Simulation summary

We ran r²SCAN on Mn6BGe2 (space group P-62m, No. 189) (ε_[11-20] = +1.5%, uniaxial) and found that its mean transverse strain is -0.378 %.